Computed values

compound; space group; case; theory; result
Ca3Ge0.905Sn0.095O; No. 221; disordered solid solution; r2SCAN meta-GGA; "average first-neighbour Ca–Ge interatomic distance 3.33 Å; average first-neighbour Ca–Sn interatomic distance 3.37 Å"
Se0.062Te0.938O3; No. 167; disordered solid solution; r2SCAN meta-GGA; "average first-neighbour Te–O interatomic distance 1.92 Å; average first-neighbour Se–O interatomic distance 1.82 Å"
CaCu3MnTi3O12; No. 204; disordered solid solution; r2SCAN+U; "average first-neighbour Mn–O interatomic distance 1.91 Å; average first-neighbour Ti–O interatomic distance 1.96 Å"
CuGa0.125Al0.875S2; No. 122; disordered solid solution; r2SCAN meta-GGA; "average first-neighbour Al–S interatomic distance 2.26 Å; average first-neighbour Ga–S interatomic distance 2.29 Å"
In0.65Ga0.35TaO4; No. 13; disordered solid solution; r2SCAN meta-GGA; "average first-neighbour Ga–O interatomic distance 2.02 Å; average first-neighbour In–O interatomic distance 2.16 Å"
V0.25Mo0.75O2; No. 136; disordered solid solution; r2SCAN+U; "average first-neighbour Mo–O interatomic distance 2.03 Å; average first-neighbour V–O interatomic distance 1.97 Å"
Pb0.756Sn0.244Se; Fm-3m; random alloy; r2SCAN+rVV10; "average first-neighbour Pb–Se interatomic distance 3.07 Å; average first-neighbour Sn–Se interatomic distance 3.02 Å"
Ga0.378In0.622As; No. 216; disordered solid solution; r2SCAN+rVV10; "average first-neighbour In–As interatomic distance 2.62 Å; average first-neighbour Ga–As interatomic distance 2.47 Å"
Sr3V1.75Ti0.25O7; No. 139; disordered solid solution; r2SCAN+U; "average first-neighbour V–O interatomic distance 1.94 Å; average first-neighbour Ti–O interatomic distance 1.96 Å"
LaBi0.767Te0.233; No. 225; disordered solid solution; r2SCAN+rVV10; "average first-neighbour La–Te interatomic distance 3.31 Å; average first-neighbour La–Bi interatomic distance 3.29 Å"
CuB0.125Ga0.875Se2; No. 122; disordered solid solution; r2SCAN meta-GGA; "average first-neighbour Ga–Se interatomic distance 2.43 Å; average first-neighbour B–Se interatomic distance 2.13 Å"
Sb0.533As1.467Te3; No. 166; disordered solid solution; r2SCAN+rVV10; "average first-neighbour As–Te interatomic distance 2.94 Å; average first-neighbour Sb–Te interatomic distance 3.07 Å"